| crystal | symmetry | method | result |
|---|---|---|---|
| NbNi7Pt4 | P-1, No. 2 | DFT (r2SCAN) | m(Nb) -0.14 μB |
| MnPt5Sb | P4/mmm, No. 123 | DFT (r2SCAN) | m(Mn) 4.16 μB |
| NbCrMnGa | F-43m, No. 216 | DFT (r2SCAN) | m(Nb) -0.53 μB; m(Cr) 2.53 μB; m(Mn) 1.07 μB; m(Ga) -0.06 μB |
| C18H12CrN3O2 | P-1, No. 2 | r2SCAN+rVV10 | m(Cr) 0.87 μB |